{"compound": "hexagonal LiZnSb", "method": "r²SCAN with spin-orbit coupling", "Rashba coefficient of the conduction edge in r2SCAN [eV Å]": 0.39, "share of the conduction edge's spins on one axis in r2SCAN [%]": 50, "overall share of the conduction edge's spins on one axis in r2SCAN [%]": 50, "valley splitting of the valence edge in r2SCAN [meV]": 0.000}